Calculated properties

revPBE run on VCo₂NiSi₂ (space group #26) finished: DOS near E_F (about ±0.4 eV) = 0.902 states/eV per atom, spin polarization near the Fermi level = 17.23 %, largest atomic spin magnetic moment = 0.881 Bohr magnetons
AM05 run on SrNi₂Ge₂ (space group #139), P = 6 GPa finished: average volume per atom = 16.4 A^3/atom
HSE06+D3(BJ) run on AsSbSTe₂, 2D sheet, strained +3.2% along both in-plane axes finished: theoretical lowest direct bandgap = 1.387 eV
GGA-PBE run on ScOH (space group #70) finished: average volume per atom = 11.4 A^3/atom
GGA-PBEsol run on ordered Hf₀.₅Zr₀.₅O₂ (space group #115), uniaxial strain ε = +1% along [110] finished: theoretical band gap = 4.13 eV
GGA-PBE run on lanarkite (Pb₂SO₅), uniaxial strain ε = -1% along [010] finished: hole effective mass (harmonic mean over directions) = 1.993 m₀, strain energy E_s = 0.288 meV atom⁻¹, longitudinal stress in uniaxial tension (+) or compression (−) = -0.543 GPa
MACE-MPA-0 (machine-learned potential) run on cubic AlAs, uniaxial strain ε = -2% along [111] finished: strain energy E_s = 3.602 meV atom⁻¹, longitudinal stress in uniaxial tension (+) or compression (−) = -2.446 GPa
optB88-vdW run on CdZn₂O₃ (space group #186), uniaxial strain ε = +2.4% along [0001] finished: strain energy E_s = 3.524 meV atom⁻¹, longitudinal stress in uniaxial tension (+) or compression (−) = 3.709 GPa
GGA-PBE run on Fe₅NiO₈ (space group #166), biaxial ε_∥ = -1.5%, (101̄0) plane (remark: not the ground state; doubtful) finished: magnetic moment per atom = 0.71 μ_B/atom
PBE+D3(BJ) run on MgSnO2 (space group P4mm) finished: average volume per atom = 17.1 A^3/atom
r²SCAN run on ordered Ba₀.₅Sr₀.₅HfO₃ (space group #123), uniaxial strain ε = +1% along [010] finished: hole effective mass (harmonic mean over directions) = 1.306 m₀, strain energy E_s = 1.123 meV atom⁻¹, longitudinal stress in uniaxial tension (+) or compression (−) = 2.516 GPa
GGA-PBE run on BaAg₂ZrTe₄ (space group #35) finished: cell parameter a = 8.818 Å, unit-cell parameter b = 10.61 Å, c-axis length = 6.083 Å, density ρ = 5.569 g/cm³, mean nearest-neighbour (NN) spacing = 2.847 Å